## tantalum dihydride (Fm$\bar{3}$m, No. 225)
r²SCAN results
formation enthalpy: -0.1 eV atom⁻¹

## LiRaCl$_3$ (Pm$\bar{3}$m, No. 221)
r2SCAN+rVV10 results
formation enthalpy: -2.6 eV atom⁻¹

## ScOBr (Pmmn)
r²SCAN results
formation enthalpy: -3.1 eV atom⁻¹

## BeCN2 (Cmc21)
HSE results
formation enthalpy: -0.5 eV atom⁻¹